r²SCAN+rVV10 gives the reaction ZnEt2 → ZnEt* + Et* (dissociative adsorption) on bare InAs film surface, (110) orientation (cell cross-section 1.57 nm² parallel to the surface) a transition-state Bader charge of the reacting In atom of 0.86 e, a transition-state Bader charge of the reacting As atom of -0.90 e, a transition-state Bader charge of the reacting Zn atom of 0.77 e and a transition-state Bader charge of the reacting C atom of -0.40 e.